Computed values

Within r2SCAN, YSn$_2$ (space group No. 63) is found to have a pressure coefficient of the highest-frequency mode of 4.5 cm-1/GPa, a Grüneisen parameter of the highest-frequency mode of 1.48, a lowest Grüneisen parameter among modes from 50 cm-1 upward of 1.2 and a modulus of volume elasticity of 61 GPa.
Within r²SCAN + spin-orbit coupling, free holes in RbTbS$_2$ (space group No. 166) is found to have a Seebeck coefficient S at T = 900 K and doping concentration 1e+18 cm⁻³ of 719 μV K⁻¹, a Seebeck coefficient S at T = 900 K and doping concentration 1e+19 cm⁻³ of 522 μV K⁻¹, a Seebeck coefficient S at T = 900 K and doping concentration 1e+20 cm⁻³ of 328 μV K⁻¹ and a Seebeck coefficient S at T = 900 K and doping concentration 1e+21 cm⁻³ of 166 μV K⁻¹.